gas-phase dissociative electron attachment e⁻ + BMe(OMe)2 → B(OMe)2⁻ + CH3 by r2SCAN-D4//ωB97X-D3(BJ) (remark: not checked against measurements) => 0 K thermochemical limit for the reaction 3.90 eV
gas-phase dissociative electron attachment e⁻ + IrMeF → IrMe + F⁻ by PBE0-D3(BJ)//ωB97X-D3(BJ) (remark: not checked against measurements; a ground state's spin is unsure) => 0 K thermochemical limit for the reaction 0.81 eV